{"formula": "interstitial H near the interface of SiO2 on Si(001) under 1.5% biaxial tension", "case": "1.2 Å into the amorphous SiO2 from interface 1, bonded to 1 Si at charge +1, bonded to 1 H at charge -1", "xc": "DFT-HSE06", "remark": "one site in one model; its rebonding leaves an atom further out short of a bond; the defect moves or rebonds away from this site; its depth differs with its charge", "net spin moment of the cell at charge -1 [μ_B]": 0.00, "nearest-neighbour distance of the H atom (H–H), q = -1 [Å]": 0.744, "IAO-based partial atomic charge on H at total charge -1 [e]": -0.01}
{"formula": "H_i point defect near the interface of a-Al2O3 on a-SiO2", "case": "3.0 Å into the amorphous Al2O3 from interface 1, bonded to 1 O at charge +1, bonded to 2 Al at charge -1", "xc": "DFT-HSE06", "remark": "one site in one model; its depth differs with its charge", "net spin moment of the cell at charge +1 [μ_B]": 0.00, "nearest-neighbor distance of the H atom, to O, charge state +1 [Å]": 0.957, "IAO-based partial atomic charge on H at total charge +1 [e]": 0.40}